Calculated properties

With r2SCAN meta-GGA, we obtain for cobalt impurity atoms dissolved in PtAl2 (platinum dialuminide) [Fm-3m] (rich limits set by the pure elements or spontaneous vacancies, ignoring other compounds) (remark: this method missed its lab check) an equilibrium activation energy of diffusion by Al vacancies, from its most stable site (Pt-rich) of 1.89 eV and an equilibrium activation energy of diffusion by Al vacancies, from its most stable site (Al-rich) of 5.70 eV.

Calculations on dissolved Bi in RuAl [Pm-3m] (rich limits set by the pure elements or spontaneous vacancies, ignoring other compounds) with optB86b-vdW on r2SCAN geometries (remark: the same calculation in r2SCAN missed its lab check; this route is in doubt) yield an equilibrium activation energy of diffusion by Al vacancies, from its most stable site (Ru-rich) of 5.11 eV and an equilibrium activation energy of diffusion by Al vacancies, from its most stable site (Al-rich) of 7.85 eV.

With r2SCAN meta-GGA, we obtain for dissolved Co in NbAl3 [I4/mmm] (rich limits set by the pure elements or spontaneous vacancies, ignoring other compounds) (remark: this method missed its lab check) an equilibrium activation energy of diffusion by Al vacancies, from its most stable site (Nb-rich) of 3.18 eV and an equilibrium activation energy of diffusion by Al vacancies, from its most stable site (Al-rich) of 4.89 eV.